Crystal & System & Functional & Remark & ΔE(stoichiometric → N-rich interface), with N taken from N$_{2}$ at 0 K, uncorrected [eV per N added] \\
\hline
a shorted capacitor of polar (Pca21) Hf0.5Zr0.5O2 (111) between Ru(0001) electrodes & 6 cation planes thick, ordered alloy, hcp Ru strained to fit the film, abrupt single-domain model, polarization counted from cubic fluorite, with 1/2 N added for each outermost cation at its top interface, polarized toward the top interface & PBEsol on r²SCAN+rVV10 geometries & not checked against measurements; includes any change in the interface's reconstruction & -1.11 \\
short-circuited metal-insulator-metal stack (metal: Al(111), insulator: wurtzite Al$_{0.67}$Sc$_{0.33}$N(0001)) & 8 cation planes thick, ordered alloy with zigzag chains of the rarer cation, fcc Al strained to fit the film, abrupt single-domain model, with 1 N added for each outermost cation at its top interface, polarized toward the top interface & RPBE on r²SCAN+rVV10 geometries & not checked against measurements; an electrode reconstructed; an electrode reconstructed in the reference capacitor; includes any change in the interface's reconstruction & -1.73 \\
a shorted capacitor of wurtzite Al0.67Sc0.33N (0001) between Pt(111) electrodes & 8 cation planes thick, ordered alloy with zigzag chains of the rarer cation, fcc Pt strained to fit the film, single domain, with 1 N added for each outermost cation at its top interface, polarized away from the top interface & PBEsol with a finer k-mesh on r²SCAN+rVV10 geometries & not checked against measurements; an interface reacted; includes any change in the interface's reconstruction & 1.31 \\
(001)-oriented polar orthorhombic Hf$_{0.5}$Zr$_{0.5}$O$_{2}$ (space group Pca2_1) between short-circuited (110)-oriented molybdenum electrodes & bcc molybdenum constrained to the film's in-plane cell, ordered alloy 8 cationic layers thick, one domain, sharp interfaces, 1/2 surplus nitrogen per outer-layer cation on the top-electrode side, polarization defined against cubic fluorite and pointing to that side & RPBE on r²SCAN+rVV10 geometries & not checked against measurements; includes any change in the interface's reconstruction & -1.55 \\